Calculated properties

crystal & theory & specific heat capacity at 300 K [J/(g K)] \\
\hline
half-Heusler TaRuSb & DFT (r2SCAN) & 0.176 \\